First-principles data

[PBEsol at r2SCAN's lattice] monoclinic hafnia in #14, C_O–S_O center, defect charge -2, O_4c and O_3c sites, C1 point symmetry: interatomic distance d_C–Hf from the defect C, averaged over 4 adjacent Hf atoms = 2.122 angstrom